| compound | symmetry | case | functional | surface formation energy [J m-2] |
|---|---|---|---|---|
| Ta₃VP₄ | P6₃/mmc | (101̄4) facet | r²SCAN | 2.28 |
| CdZn3In2Al2As4S4 | P1 | (10-1) surface | LDA | 0.59 |